{"compound": "HfNiPtGa", "space_group": "F-43m", "method": "r²SCAN", "formation enthalpy [eV atom⁻¹]": -0.7}